Computed values

GGA-PBEsol predicts that Cd₂MgZnSn₄O₁₂ [R3, No. 146] (remark: doubtful: it includes the strain energy of another functional's geometry) has a mixing energy relative to CdZnSn₂O₆ and CdMgSn₂O₆ in the R3 structure of 0.294 meV/atom.